Calculated properties

| Formula | Symmetry | System | Functional | Remark | Result |
|---|---|---|---|---|---|
| BN | F-43m | C on N's site next to a vacancy of N, charge +2, atom: C with 4 B at 1.48 to 1.64 Å, part of the defect | HSE06 ΔSCF on r2SCAN geometries | such values missed their lab check | C 1s core-level binding energy shift relative to substitutional C on the N site in charge state -1 2.53 eV |
| the gas-phase reaction SeH(tBu) → SeH2 + Me2C=CH2 | - | - | PBE0-D3(BJ) | not checked against measurements | one-step enthalpy of the transition state relative to the reactants at 298 K 208.4 kJ mol⁻¹; single-step entropy of activation, ΔS‡, at 298 K and 1 bar 22 J/(mol K) |
| gallium- and antimony-doped TiO2 anatase (2 Ga and 2 Sb in place of titanium in 8 formula units) | - | fully optimized lattice, most stable atomic arrangement found | DFT-LDA | the same calculation in r2SCAN+rVV10 missed its lab check; these methods wrongly put other TiO2 phases below rutile | E − E_rutile 151.0 meV per formula unit |
| the gas-phase protolysis NbBr5 + HCOOH → Nb(HCOO)Br4 + HBr | - | - | transition-state theory with Eckart tunneling on r2SCAN-D4//ωB97X-D3(BJ) | the same calculation in ωB97M-V missed its lab check on rates | log₁₀ of the rate coefficient in cm³ molecule⁻¹ s⁻¹ at 100 °C in the high-pressure limit -15.4; log₁₀ of the rate coefficient in cm³ molecule⁻¹ s⁻¹ at 200 °C in the high-pressure limit -15.1; log₁₀ of the rate coefficient in cm³ molecule⁻¹ s⁻¹ at 300 °C in the high-pressure limit -14.9; log₁₀ of the rate coefficient in cm³ molecule⁻¹ s⁻¹ at 400 °C in the high-pressure limit -14.7 |
| C11b MoSi2 bicrystal with Cu-for-Si substitution at its (112)[1-10] symmetric tilt boundary | - | segregant areal density 2.44 nm^-2 | r2SCAN + Landauer transport | this method missed its lab check on pure metals' clean boundaries; may not be converged; sensitive to the cell, as the crystal has few channels | increase in resistance-area product over the clean boundary 9.9 fΩ m²; area-normalized resistance 24.8 fΩ m²; R̄ 76.3 %; Landauer conductance divided by cross-sectional area 0.03079 ×10¹⁵ S/m² |
| amorphous gallium zinc oxide (Ga:Zn = 1:5 in atomic ratio) with interstitial hydrogen | - | independent structural model 3 with 150 atoms | HSE06 + transition-state theory with r2SCAN prefactors | a learned potential made the glass; the activation energy is too high, to judge by measurements | log10 of the defect diffusion coefficient in cm²/s for charge state +1 at 100 °C -14.5; log10 of the defect diffusion coefficient in cm²/s for charge state +1 at 200 °C -11.7; log10 of the defect diffusion coefficient in cm²/s for charge state +1 at 300 °C -10.0; log10 of the defect diffusion coefficient in cm²/s for charge state +1 at 400 °C -8.8 |
| amorphous In-Ga-Zn oxide (In:Ga:Zn = 1:1:4) | - | O atom (bonded to 2 In, 1 Ga and 1 Zn at 1.91 to 2.30 Å), defect-free, quenched sample 4 | HSE06 on r2SCAN geometries | such values missed their lab check; a learned potential made the glass; the sign means little, as η is near 1 | oxygen-17 quadrupolar coupling C_Q 2.81 MHz |
| gas-phase reaction SiCl2(CH3)2 → SiClCH3 + CH3Cl | - | - | ωB97M(2)//PBE0-D3(BJ) | not checked against measurements | heat of reaction, ΔH, at 298 K 367.3 kJ mol⁻¹ |
| hexagonal tantalum nitride | P-6m2 | vacancy-mediated migration of copper, substitutional on the Ta site, paired with V_Ta | r2SCAN meta-GGA | - | net Bader charge of the Cu atom in the transition state 0.53 e; μ(Cu) at the transition state 0.03 μB; transition-state relaxation volume -3.0 Å³; nearest copper-nitrogen distance at the transition state 2.27 Å; nearest copper-tantalum distance at the transition state 2.81 Å |
| free-standing (101) slab of tetragonal (P42/nmc) HfO2 with 6 cation layers | - | Miller indices referred to a 3.6 × 3.6 × 5.2 Å cell, clean surfaces, 1 Ca substituting for Hf and 1 O vacancy per 45 Å² cell, dopants in the central layers | r2SCAN+rVV10 | not checked against measurements; the doped film is only metastable | solution energy (taking up rock-salt CaO and giving off monoclinic HfO2) -0.003 eV per Ca; magnitude of the dopant-induced change in the vacuum potential step across the slab 0.24 eV |
| gas-phase dissociative ionization e⁻ + SiF2(NEt2) → SiF2 + NEt2⁺ (rearranged) + 2 e⁻ | - | - | B2GP-PLYP-D3(BJ)//ωB97X-D3(BJ) | not checked against measurements | reaction threshold energy from thermochemistry at 0 K 7.14 eV |
| single gas-phase pair of neutral K and Sn atoms | - | b = 0 trajectory on the lowest electronic state found, as a function of relative translational energy | scalar-relativistic r2SCAN | not checked against measurements | classical turning point at 1 eV 2.293 Å; classical turning point at 3 eV 2.092 Å; classical turning point at 10 eV 1.756 Å; classical turning point at 30 eV 1.450 Å; classical turning point at 100 eV 1.122 Å; classical turning point at 300 eV 0.841 Å |
| otherwise clean Si(001)-2×1, strained by +1.5% in its plane | - | reaction SiH2Cl* → SiH2* + Cl* (decomposition of an adsorbed fragment; the group's Cl moves to a surface Si atom that is three or more bonds from its site, and its Si atom bonds to a surface Si atom that is two bonds from its site) at the two atoms of one dimer (Si-SiH2Cl and Si-Cl), 2.44 nm² cell | rev-vdW-DF2//r2SCAN+rVV10 | not checked against measurements; a bare dimer is flat rather than buckled in some state; on this stretched face a flat dimer may be lower; the path was followed in a higher electronic state | energy of the products relative to the reactants -0.36 eV |
| clean copper (111) surface | - | reaction [CH3O3S]* + Ru(tmm)(CO)3 → [CH3O3S]Ru(tmm)(CO)2* + CO (Ru(tmm)(CO)3 = tricarbonyl(trimethylenemethane)ruthenium) at a full inhibitor layer of methanesulfonic acid (bound by MeSO3H → CH3SO3* + ½ H2; 5.4 per nm²), in-plane cell area 1.48 nm², pressure of the gas 10 Pa | transition-state theory on optB88-vdW//r2SCAN+rVV10 | not checked against measurements; an unconfirmed saddle; the reference layer relaxed to a lower form; with estimated vibrations | activation energy for reaction out of the adsorbed state from the Arrhenius equation at 250 °C 1.76 eV; log10[k(250 °C)/s⁻¹] for the adsorbed precursor state reacting -3.9; log10(k_−1/s⁻¹) for the reverse step at 250 °C 7.3; log10 of the reaction probability per impingement at T = 250 °C -16.8 |
| clean ruthenium (0001) surface | - | reaction Hf(MeCp)2Me(OMe) → Hf(MeCp)2(OMe)* + Me* (Hf(MeCp)2Me(OMe) = methoxo(methyl)bis(methylcyclopentadienyl)hafnium) at a full inhibitor layer of 3-hexyne (bound by hexyne → C6H9* + ½ H2; 3.2 per nm²), less one molecule per cell,, in-plane cell area 1.57 nm², pressure of the gas 10 Pa | transition-state theory on rev-vdW-DF2//r2SCAN+rVV10 | not checked against measurements; a product has no bond to the surface, and might desorb; an unconfirmed saddle; the product can fall back, so it assumes a further step that takes 1 s; with estimated vibrations | log10(net TOF / s⁻¹) at 150 °C, without competing reactions -19.4; log10(net TOF / s⁻¹) at 250 °C, without competing reactions -19.0; log10(net TOF / s⁻¹) at 350 °C, without competing reactions -18.8 |
| Cl dopant at the O site of amorphous In-Ga-O with cation ratio In:Ga = 1:2 | - | site mean | DD-PBE0 | a learned potential made the glass; not checked against measurements; some of its traps are shallow in r2SCAN, and may ionise in a larger cell | trap depth Ec − Et (+1/−1) -0.14 eV |
| non-crystalline Si2N2O | - | reaction Si-O + H2O → Si-OH + H-O of one molecule with one Si-O bond, single typical site: bond length 1.61 Å, Si under attack with 3 O and 1 N neighbors, departing O with 2 Si neighbors and a bond angle of 122° | transition-state theory on r2SCAN+rVV10 | not checked against measurements; a learned potential made the glass; the attacked bond doesn't fully break; no tunnelling or back reaction | common logarithm of the preexponential factor A in s⁻¹ (T = 25 °C, zero-point contribution included) 14.0; log10(k/s⁻¹) at 400 °C, with the molecule already next to the bond -5.9; log10(r/s⁻¹) for the per-bond rate r at 400 °C and an equilibrium gas pressure of 1 bar -13.0; common logarithm of the preexponential factor A in s⁻¹ (T = 400 °C, zero-point contribution included) 13.2; log10(k/s⁻¹) at 900 °C, with the molecule already next to the bond 2.0; log10(r/s⁻¹) for the per-bond rate r at 900 °C and an equilibrium gas pressure of 1 bar -5.3 |
| germanium | Fd-3m | ordered alloy with silicon at a site fraction x = 1/8 on the germanium sublattice, charge-neutral Ge7Si cell with P-43m symmetry, sheared on the (111) plane in the [11-2] direction, remaining stresses relaxed to zero | HSE06 on r2SCAN geometries | on a coarse k-mesh that may miss the band edges | HOMO–LUMO gap at the maximum r2SCAN stress (zero if the dopant introduces carriers) 0.00 eV |
| the gas-phase dissociative electron attachment e⁻ + RuF3 → RuF2 + F⁻ | - | - | CCSD(T)//ωB97X-D3(BJ) | not checked against measurements | reaction threshold energy from thermochemistry at 0 K -0.24 eV |
| the aqueous cleavage of the Al-O bond of Al(OH)2(H2O)-OAl(OH)2(H2O) (a cluster model of Al2O3) by water (helped by NH3) | - | 3 further explicit waters, etchant at 1 mol/L, hydrolysis | LC-ωPBE-D3(BJ)/SMD//B3LYP-D4 | this method missed its lab check; the metal has fewer neighbors than in many solids, so may react far more easily than its film; the metal may hold too few waters; ωB97M-V's barriers on metals are below measured ones; forms with a further bridge, which can be much lower, were left out | ΔG‡ at 25 °C (maximum rise in G from the reactants or any prior minimum) 40.5 kJ mol⁻¹; log10 of the per-bond transition state theory rate in s⁻¹ at 25 °C in 1 M etchant 5.7 |
| c-indium oxide | - | vacancy-hydrogen pair (v_{In}–H_{i}), charge -2, on the In site with 6 O at 2.13 to 2.23 Å, atom: In with 6 O at 2.08 to 2.26 Å, 3.3 Å from the defect | r2SCAN meta-GGA | - | ground-state q_Bader(In) 1.94 e; change in In Bader charge relative to the perfect crystal 0.00 e |
| gaseous RuEt(CO)⁺ | - | singlet, rearranged, cation of: carbonyl(ethyl)ruthenium | B2GP-PLYP-D3(BJ)//ωB97X-D3(BJ) | a ground state's spin is unsure | singlet–triplet splitting ΔEST (triplet minus singlet, no ZPE) 0.32 eV |
| an isolated pair of neutral Al and Ti atoms | - | lowest electronic state found, classical scattering by the repulsive part of the potential, Al striking Ti at rest, by laboratory energy | scalar-relativistic r2SCAN | not checked against measurements | −(1/N)(dE/dx)_n at E = 156 eV 228 eV Å²; −(1/N)(dE/dx)_n at E = 469 eV 378 eV Å²; −(1/N)(dE/dx)_n at E = 1564 eV 552 eV Å²; −(1/N)(dE/dx)_n at E = 4691 eV 736 eV Å² |
| Gd-doped wurtzite AlN with Gd on 16.7% of cation sites | - | biaxially strained (-1%) (0001) film, single Al40Gd8N48 SQS, coherent polarization reversal through the layered hexagonal phase | r2SCAN+rVV10 | this method missed its lab check; real films switch at far lower fields | Ec (intrinsic, max. path slope, forward) 41.0 MV/cm; backward intrinsic coercive field (maximum-slope estimate from the switching path) 40.1 MV/cm |